According to HSE06 ΔSCF on r²SCAN+rVV10 geometries, a surface O atom (bonded to H and 2 Al, and to Al of the adsorbate; level with the adsorbate-free surface's top heavy atom; one of 2 alike) beside the adsorbed product of the step O-H* + AlMe2(OiPr) → O-AlMe(OiPr)* + CH4 on hydroxylated α-Al2O3(0001) termination with 15.3 μ-OH/nm² (surface coverage 0.73 nm⁻²) (remark: its lab check passed, but had no case like this; the product may have lower forms) has an O 1s binding energy (referenced to the vacuum level of the adsorbate-free surface, calibrated to one measured line) of 536.30 eV and a XPS chemical shift of O 1s from the substrate component of 2.14 eV. According to r²SCAN ΔSCF on r²SCAN+rVV10 geometries, a surface O atom (bonded to 2 Zr, and to C of the adsorbate; 0.1 Å above the adsorbate-free surface's top heavy atom) beside intact adsorbed hexafluorobutadiene on bare monoclinic ZrO2(-111) (coverage 0.75 per nm²) (remark: its lab check passed, but had no case like this; at best metastable, as a reacted form is lower) has an O 1s binding energy (referenced to the vacuum level of the adsorbate-free surface, calibrated to one measured line) of 537.12 eV, a XPS chemical shift of O 1s from the substrate component of 1.97 eV, an O 1s initial-state shift vs. the substrate line of 0.79 eV and a final-state term of ΔEB(O 1s) relative to the substrate peak of 1.18 eV.